Formula  Space group  Case  Theory  Calculated Eg^dir [eV]
HfPtS4  P-3m1  +1% biaxial strain in the (0001) plane  SCAN  1.616